Computed values

B at the Σ3 (112)[1-10] symmetric tilt grain boundary in fcc Rh, most stable site, one solute atom per 0.71 nm² by r2SCAN → shortest B-Rh distance from the solute 2.07 Å, Bader charge of the B solute 0.20 e, Voronoi volume of the B solute 9.4 Å³